According to r2SCAN, Hf₄C₃O in Pm3̄m, #221 (face: (5 1 1)) has a share of the equilibrium shape on {511} of 0.0 %.